First-principles data

Compound & Symmetry & System & Theory & Result \\
\hline
InGa2Te2Se & Cm & +1.5% biaxial strain in the (001) plane & r2SCAN+D3(BJ) & longest Se–neighbour distance in the first coordination sphere 2.671 angstrom; ε$_{zz}$ (z normal to the (001) plane) -0.867 % \\
α-GeSe & Pnma & - & r2SCAN+rVV10 & longest Se–neighbour distance in the first coordination sphere 2.561 angstrom \\
triclinic ordered SnS$_{1.5}$Se$_{0.5}$ & P$\bar{1}$ & - & r2SCAN+D3(BJ) & longest Se–neighbour distance in the first coordination sphere 2.685 angstrom \\
monoclinic ZrSeTe & C2/m & +1.6% uniaxial deformation along [100] & r2SCAN+rVV10 & longest Se–neighbour distance in the first coordination sphere 2.690 angstrom; avg. transverse strain ε$_T$ -0.295 % \\
monoclinic ZrSe$_3$ & P2$_1$/m & +2% uniaxial deformation along [010] & r2SCAN+D3(BJ) & longest Se–neighbour distance in the first coordination sphere 2.881 angstrom; avg. transverse strain ε$_T$ -0.469 % \\
Pb2MgSnSe4 & P2/m & +1.5% uniaxial strain along [010] & r²SCAN & longest Se–neighbour distance in the first coordination sphere 3.143 angstrom; avg. transverse strain ε$_T$ -0.439 % \\
monoclinic SrCa$_4$CdSe$_6$ & C2/m & -2.4% (010) biaxial strain & r²SCAN & longest Se–neighbour distance in the first coordination sphere 3.035 angstrom; ε$_{zz}$ (z normal to the (010) plane) 1.858 % \\
orthorhombic Li$_2$GeSe$_3$ & Imm2 & +1% (001) biaxial strain & HSE06 & longest Se–neighbour distance in the first coordination sphere 2.641 angstrom; ε$_{zz}$ (z normal to the (001) plane) -1.108 % \\
monoclinic ZrSSe & P2$_1$/m & +1.5% (100) biaxial strain & HSE06+D3 & longest Se–neighbour distance in the first coordination sphere 2.703 angstrom; ε$_{zz}$ (z normal to the (100) plane) -0.644 % \\
orthorhombic ScInZnSe$_3$ & Cmcm & - & r²SCAN & longest Se–neighbour distance in the first coordination sphere 2.781 angstrom \\